First-principles data

Compound & Symmetry & Case & Functional & Remark & Result \\
\hline
SiRu & P4/mmm, #123 & biaxially strained by -0.8% in the (001) plane & GGA-PBEsol & - & electronic DOS in a window of about ±0.4 eV centered on the Fermi energy 0.142 states/eV per atom \\
CaF2-type CoSi$_{2}$ & - & nickel on the cobalt site (NiCo), substitution level 1/8 & r2SCAN+rVV10 & - & electronic DOS in a window of about ±0.4 eV centered on the Fermi energy 0.280 states/eV per atom \\
Mn5Si3-type Ti$_{5}$Si$_{3}$ & - & - & RPBE & - & electronic DOS in a window of about ±0.4 eV centered on the Fermi energy 0.681 states/eV per atom \\
YCo$_{2}$Ge$_{2}$ & I4/mmm, #139 & silicon on the germanium site (SiGe), substitution level 1/10 & r²SCAN & - & electronic DOS in a window of about ±0.4 eV centered on the Fermi energy 0.564 states/eV per atom \\
Hg3SnS4 & Cmmm & - & GGA-PBEsol & - & electronic DOS in a window of about ±0.4 eV centered on the Fermi energy 0.232 states/eV per atom; highest phonon frequency at q = 0 for the cell used in the calculation 245.1 1/cm \\
ScTaB$_{4}$ & Pmmm, #47 & titanium on the scandium site (TiSc), substitution level 1/4 & GGA-PBE & - & electronic DOS in a window of about ±0.4 eV centered on the Fermi energy 0.150 states/eV per atom \\
FeB-type TiSi & Pnma, #62 & neutral carbon interstitial ($\mathrm{C_{i}}$), simulation box of 32 atoms & GGA-PBEsol & - & electronic DOS in a window of about ±0.4 eV centered on the Fermi energy 0.443 states/eV per atom \\
MgGa$_{2}$P$_{2}$ & P6$_{3}$/mmc, #194 & - & GGA-PBE & - & electronic DOS in a window of about ±0.4 eV centered on the Fermi energy 0.079 states/eV per atom \\
EuAgAs & P6$_{3}$/mmc, #194 & neutral arsenic monovacancy (VAs), simulation box of 24 atoms & GGA-PBE & - & electronic DOS in a window of about ±0.4 eV centered on the Fermi energy 1.119 states/eV per atom; spin polarisation in the vicinity of the Fermi level 80.61 %; net spin magnetic moment per cell 55.88 μ_B; largest local spin magnetic moment μ$_{spin}$ 6.591 μ_B \\
Ti$_{2}$AlC MAX phase & - & zinc on the aluminum site (ZnAl), 12.5% Zn doping & GGA-PBE & - & electronic DOS in a window of about ±0.4 eV centered on the Fermi energy 0.445 states/eV per atom \\
MgLa$_{6}$Al & P4/mmm, #123 & neutral magnesium monovacancy (VMg), simulation box of 32 atoms & r²SCAN & - & electronic DOS in a window of about ±0.4 eV centered on the Fermi energy 1.314 states/eV per atom \\
TiNb$_{2}$N$_{3}$ & P2$_{1}$/m, #11 & hafnium on the titanium site (HfTi), substitution level 1/4 & GGA-PBEsol & - & electronic DOS in a window of about ±0.4 eV centered on the Fermi energy 0.364 states/eV per atom \\
CuTe & - & chlorine on the tellurium site (ClTe) in a sheet, 25% Cl doping & rSCAN & - & electronic DOS in a window of about ±0.4 eV centered on the Fermi energy 0.500 states/eV per atom \\
Fe$_{3}$C & Pnma, #62 & cobalt on the iron site (CoFe) (13-fold site), substitution level 1/24 & r²SCAN & - & electronic DOS in a window of about ±0.4 eV centered on the Fermi energy 0.552 states/eV per atom; spin polarisation in the vicinity of the Fermi level -38.47 %; net spin magnetic moment per cell 50.31 μ_B; largest local spin magnetic moment μ$_{spin}$ 2.260 μ_B \\
IrCo & R$\bar{3}$m, #166 & neutral cobalt-on-iridium antisite defect (CoIr), -1.5% equibiaxial strain in (0001) ∥ cubic {111}, supercell size: 32 atoms & GGA-PBE & not the ground state & electronic DOS in a window of about ±0.4 eV centered on the Fermi energy 1.389 states/eV per atom; spin polarisation in the vicinity of the Fermi level -17.20 %; net spin magnetic moment per cell 28.49 μ_B; largest local spin magnetic moment μ$_{spin}$ 1.601 μ_B \\
TaSiC$_{2}$ & P3m1, #156 & - & r²SCAN & - & electronic DOS in a window of about ±0.4 eV centered on the Fermi energy 0.234 states/eV per atom \\